According to r2SCAN, Pt₂AgZn₆ (C2/m) has a unscreened plasma energy of free electrons of 6.79 eV, a least unscreened plasma energy over polarisations of 6.26 eV, a lowest plasmon of 12.39 eV, a plasmonic quality −ε1/ε2 at 633 nm of 0.75, a sunlight absorbed by an opaque piece of 28 % and a daylight through a 10 nm film of 28 %.